Calculated properties

When a Ti atom (bonded to 5 N at 2.08 to 2.14 Å and 1 O at 2.09 Å; bonded to the added O; 2.1 Å into the electrode from the electrode's outer plane) at O on N's site (in the electrode's outer plane) in a stack of monoclinic ZrO2(010) between TiN(001) electrodes is calculated with PBEsol ΔSCF on r²SCAN geometries (remark: atoms' shifts narrowly missed their lab check; one small model of the interface; the stack has a lower, rebuilt form; the stack's own moments are left out), the Ti 2p BE shift vs. the same atom without the defect is 0.12 eV, the initial-state component of the Ti 2p CLS vs. the same atom in the defect-free cell is 0.18 eV and the final-state contribution to the Ti 2p core-level shift relative to the same atom without the defect is -0.06 eV.